Simulation summary

Compound  Space group  System  Method  Electronic DOS in a window of about ±0.2 eV centered on the Fermi energy [states/eV per atom]
TiNbMo2 (0 1 0) surface  Imm2  8.8 Å film  DFT (LDA)  1.100